According to B3LYP-D4/C-PCM, the aqueous cleavage of the Si-Si bond of Si(SiH3)(OH)2-SiH3 (a cluster model of silicon) by H2F3⁻ (3 further explicit waters, etchant at 1 mol/L, associative path) (remark: this method missed its lab check) has a Gibbs free energy rise ΔG (25 °C, between the two barrier-defining points of ωB97M-V) of 71.3 kJ/mol.
According to TASK, H-decorated O vacancy near the interface of amorphous SiO2 on amorphous InGaZnO4 (0.8 Å into the amorphous InGaZnO4 from interface 1) (remark: one site in one model; shallow levels aren't counted; the passivant doesn't stay bonded at the defect; includes a wider rearrangement of the stack) has a lowest-formation-energy charge state with the Fermi level at the valence band edge of amorphous InGaZnO4 of 3 e and a stable defect charge for the Fermi level at the bottom of the conduction band of amorphous InGaZnO4 of 1 e.
According to rev-vdW-DF2, the reaction SiFCH3* → CH3* + SiF* on Si-terminated hexagonal MoSi2(10-11) (remark: this method missed its lab check) has an activation energy (Ea) relative to the adsorbed reactant state of 1.11 eV.
At the r²SCAN level, an O atom (neighbours Zn at 2.02 Å (which has 4 O), In at 2.21 Å (5 O), In at 2.21 Å (4 O), In at 2.23 Å (6 O); 3.27 Å from the defect) at an O vacancy (charge +1; the missing O was bonded to 2 In and 2 Zn; nearest metals Zn at 2.0 Å, In at 2.0 Å, In at 2.4 Å, Zn at 2.8 Å and In at 3.4 Å) in amorphous In-Ga-Zn oxide (In:Ga:Zn = 2:1:3) (remark: a learned potential made the glass; it may ionize in a larger cell; this form is never the stable one in HSE06) shows a Ns↑ − Ns↓ in the atom's PAW sphere of 0.011 electrons and a p contribution to the atom's net spin in its projector augmented-wave (PAW) sphere of 0.052 electrons.
According to r2SCAN+rVV10, the reaction Si-CH3 + HF → Si-F + CH4 of one molecule with one Si-CH3 bond in a-SiCN:H with 39 at.% H (modeled as Si36N22C28H54) (at one 1.87 Å bond picked as typical, with the attacked Si bonded to 1 H and 3 C, and the leaving C to 3 H and 1 Si at angles of 105°, 113° and 114° to the bond) (remark: barely checked against measurements; the glass is a bond-switching model; probably about 0.2 eV too low, to judge by coupled cluster on molecules) has an ETS (vs. free gas + empty glass) of 1.39 eV and a reaction barrier measured from the molecule's most stable state beside the bond of 1.99 eV.
At the a collision-limit estimate on PBE0-D3(BJ) level, the gas-phase reaction TeMe2 → TeMe + Me (remark: not checked against measurements; spin-orbit coupling is treated only roughly) shows a log10 of an upper bound on the high-pressure rate constant in s⁻¹ at 200 °C of -6.4, a log10 of an upper bound on the high-pressure rate constant in s⁻¹ at 300 °C of -2.2 and a log10 of an upper bound on the high-pressure rate constant in s⁻¹ at 400 °C of 0.7.
At the r2SCAN+rVV10 level, a surface O atom (bonded to H and Si, and to Ge of the adsorbate; donating an H bond to O; level with the adsorbate-free surface's top heavy atom) beside intact adsorbed GeCl2 on α-cristobalite SiO2 (101) with silanol number αOH = 4.9 nm⁻² (single silanols) (coverage 0.61 per nm²) shows a bond distance R(O–H) of 0.98 Å, a bond distance R(O–Si) of 1.67 Å, an O(surface)-Ge(adsorbate) bond distance of 2.15 Å and a H···O distance as donor D in D–H···O of 2.14 Å.
According to PBEsol on r2SCAN geometries, the model's 10 O atoms bonded to two Ti and one Hf in the monoclinic HfO2(010) in a stack of MIM structure with a monoclinic HfO2(010) dielectric, TiN(001) electrodes and 7.5 × 10¹⁴ cm⁻² of excess O (remark: atoms' shifts narrowly missed their lab check; one small model of the interface; the shift's zero is unsure by a few tenths of an eV) has a mean initial-state O 1s binding energy relative to its average 3 to 5.5 Å from the metal electrode in (010)-oriented monoclinic HfO2 of -0.02 eV, a min ΔE_init(O 1s) relative to the mean binding energy 3–5.5 Å from the metal in monoclinic HfO2(010) of -0.14 eV and a highest initial-state ΔEB(O 1s) relative to the mean EB between 3 and 5.5 Å from the metal in monoclinic HfO2(010) of 0.25 eV.
At the LAK on r2SCAN geometries level, a Ga atom (bonded to 4 O; 2.97 Å from the defect) at an O vacancy holding one H (charge +1; as H on metal; the missing O was bonded to 2 Ga and 2 Zn; nearest metals Zn at 1.8 Å, Zn at 2.0 Å, Ga at 2.5 Å, Zn at 3.0 Å and Ga at 3.0 Å) in gallium zinc oxide (amorphous, 1 Ga per 1 Zn) (remark: such values missed their lab check; a learned potential made the glass) shows a nuclear quadrupole coupling constant C_Q of ⁷¹Ga of 28.6 MHz.
At the RPBE-D3//r2SCAN+rVV10 level, HF on the bare (110) surface of rutile GeO2 (coverage 0.93 per nm², reacted: split into F (on Ge) and H (on O), 1 F-H bond opened) (remark: not checked against measurements; depends on the slab's thickness) shows a reactive adsorption energy E_ads vs. gas-phase adsorbate (more negative = stronger binding) of -1.44 eV.
According to HSE06 on r2SCAN geometries, an O atom (bonded to 2 In and 1 Ga; to 2 In, 1 Ga and 1 Zn without the defect; 2.91 Å from the defect) at interstitial H (charge -1; as H on metal; nearest metals Ga at 1.6 Å, In at 2.9 Å, Zn at 2.9 Å, In at 3.1 Å and Zn at 3.1 Å) in InGaZnO4 (amorphous, low density, 4.75 g/cm³) (remark: such values missed their lab check; a learned potential made the glass; the structure isn't a minimum in HSE06; usually not the lowest form at this charge; includes a lasting rearrangement of the glass) has a ¹⁷O NMR quadrupolar coupling parameter C_Q of 4.79 MHz.
At the PBE0-D3(BJ) on r2SCAN+rVV10 geometries level, one Ar atom in Al2O3 with an amorphous structure (at one cell's bottleneck, in a ring of 6 Al and 6 O atoms, centred 0.88 Å from the nearest atom of the undisturbed glass, closest contact Ar to Al 2.22 Å) (remark: not checked against measurements; a learned potential made the glass; bonds of the glass change; a lower path may be missing) shows an Ea for permeation (highest transition state on the easiest route through the glass vs. the free gas) of 5.36 eV and a bottleneck energy of the easiest diffusion path through the glass, relative to the most stable site of 4.65 eV.
At the transition-state theory on optB88-vdW//r2SCAN+rVV10 level, the reaction O-H* + Hf(MeCp)2Me2 → O-Hf(MeCp)2Me* + CH4 (Hf(MeCp)2Me2 = dimethylbis(methylcyclopentadienyl)hafnium) at a full inhibitor layer of aniline (bound by aniline + OH* → C6H6N* + H2O; 4.2 per nm²) on non-crystalline HfO2 with 6.7 surface OH groups per square nanometer (1.19 nm² cell, gas at 10 Pa) (remark: not checked against measurements; crowded by its periodic images; from a constrained structure, not a true saddle; one patch of a glass that a learned potential made; with estimated vibrations) shows a log10[k(250 °C)/s⁻¹] for the adsorbed precursor state reacting of -37.7.
At the LAK on r2SCAN geometries level, an In atom (with a share of the trapped electrons; neighbours O at 2.09, 2.22, 2.23 and 2.31 Å; nearest metal In at 2.80 Å; 2.11 Å from the defect) at an O vacancy holding one H (charge -1; as H on metal; the missing O was bonded to 3 In; nearest metals In at 2.1 Å, In at 2.1 Å, In at 2.3 Å, In at 3.5 Å and Zn at 3.5 Å) in indium zinc oxide (amorphous, 1 In per 5 Zn) (remark: such values missed their lab check, which had only other elements; a learned potential made the glass; it may ionize in a larger cell; metals trap two of the electrons, and in HSE06 such forms are almost never as stable as charge +1) shows a ¹¹⁵In quadrupolar coupling constant C_Q of -188 MHz and an electric field gradient asymmetry parameter of 0.85.
According to HSE06 (partly with r2SCAN force constants) + T-matrix and Boltzmann transport, Be substituting for C in 4H-SiC (4H polytype, quasi-cubic (k) C site, charge +4, Be relaxed off the site, like an interstitial beside a vacancy, no free-carrier scattering, 1e20 defects/cm³, averaged over directions) (remark: the same calculation in r2SCAN missed its lab check on dopants that give free carriers; the defect's scattering is probably a little low; from a small supercell, whose images affect the defect strongly) has a lattice thermal conductivity κL at 300 K for a boundary mean free path of 20 nm of 23.4 W m-1 K-1, a lattice thermal conductivity κL at 300 K for a boundary mean free path of 100 nm of 46.9 W m-1 K-1 and a lattice thermal conductivity κL at 300 K for a boundary mean free path of 1000 nm of 85.2 W m-1 K-1.
At the RPBE on r2SCAN+rVV10 geometries level, single Re atom on freestanding 1H-phase MoS2 monolayer with two S vacancies on opposite faces at nearest sites (remark: not checked against measurements; leaving the opening costs more) shows a through-sheet diffusion barrier from where the atom lands of 2.43 eV.